First-principles data

Formula; System; Method; Remark; Relaxation energy in charge state -1, from the equilibrium geometry of charge state -2 [eV]; HR factor, q = -1, starting at the q = -2 geometry; Effective phonon energy ħΩ in charge state -1, along the -1/-2 configuration coordinate [meV]; Relaxation energy in charge state -2, from the equilibrium geometry of charge state -1 [eV]; HR factor, q = -2, starting at the q = -1 geometry; Effective phonon energy ħΩ in charge state -2, along the -1/-2 configuration coordinate [meV]
monoclinic ZrO2; Os_Zr center, total magnetic moment 1 μB for q = -1 and 0 μB for q = -2; HSE06; such values missed their lab check; 1.13; 35; 27; 0.97; 34; 23